Ca2CuRuO6 [P21/c], at 600 K; r²SCAN; cutoff frequency for 50% of the phonon heat transport 81 cm^-1; cutoff frequency for 90% of the phonon heat transport 214 cm^-1
La3NiGaS7 [No. 173], at 300 K; r²SCAN; cutoff frequency for 50% of the phonon heat transport 34 cm^-1; cutoff frequency for 90% of the phonon heat transport 82 cm^-1
MgZrRhAl [F-43m], at 300 K; r²SCAN; cutoff frequency for 50% of the phonon heat transport 73 cm^-1; cutoff frequency for 90% of the phonon heat transport 155 cm^-1
wurtzite SiC, at 300 K; r²SCAN; cutoff frequency for 50% of the phonon heat transport 166 cm^-1; cutoff frequency for 90% of the phonon heat transport 364 cm^-1
CuRhO2 [No. 194], at 600 K; r²SCAN; cutoff frequency for 50% of the phonon heat transport 109 cm^-1; cutoff frequency for 90% of the phonon heat transport 230 cm^-1
Sr2ZnAs2 [No. 36], at 600 K; r2SCAN+rVV10; cutoff frequency for 50% of the phonon heat transport 42 cm^-1; cutoff frequency for 90% of the phonon heat transport 126 cm^-1
CuAl2Cr3Se8 [R3m], at 600 K; r²SCAN; cutoff frequency for 50% of the phonon heat transport 44 cm^-1; cutoff frequency for 90% of the phonon heat transport 90 cm^-1
GaP, at 600 K; r²SCAN; cutoff frequency for 50% of the phonon heat transport 71 cm^-1; cutoff frequency for 90% of the phonon heat transport 121 cm^-1